DFT-r2SCAN predicts that InAl5P4As2 [P3m1] has a computed direct band gap of 1.827 eV.
r2SCAN+D3(BJ) gives YBi3Se4F4 [P3m1] a harmonic average of the effective mass of holes over crystal directions of 1.244 m_e, a frequency of the highest optical mode at Γ in the computed cell of 385.4 cm-1 and a mixing energy relative to BiSeF and YSeF in the P3m1 structure of -16.85 meV per atom.
DFT-HSE06 predicts that Cu2ZnI3Cl [Cm] has a harmonic average of the effective mass of holes over crystal directions of 0.734 m_e and a mixing energy relative to Cu2ZnI4 and Cu2ZnCl4 in the P-42m structure of 12.15 meV per atom.
DFT-PBEsol predicts that Ba2Tl2O5 [Ima2] ((001) in-plane biaxial strain of -1.2%) (remark: without LO-TO splitting) has a highest phonon wavenumber at q = 0 (without LO–TO splitting) of 561 cm-1.
DFT-PBEsol gives PdAuAgIn [I-4m2] a second-order elastic constant C13 of 135.0 GPa, a second-order elastic constant C33 of 164.7 GPa, a second-order elastic constant C44 of 52.49 GPa, a Voigt-Reuss-Hill Poisson ratio ν_VRH of 0.398, a longitudinal acoustic velocity (polycrystalline average) of 3.775 km s⁻¹ and a transverse wave speed cT in a polycrystalline solid of 1.553 km s⁻¹.
AM05 gives LiBaSb [P-6m2] a computed direct band gap of 0.635 eV.
AFQMC gives GaPGeS [P3m1] a crystal binding energy relative to isolated atoms of 3.788 eV atom⁻¹.
DFT-r2SCAN predicts that Rb2HgF5 [P4/mmm] (same cell size and shape as Cs2HgF5) has a DOS within ~0.2 eV of EF of 0.763 states/eV per atom.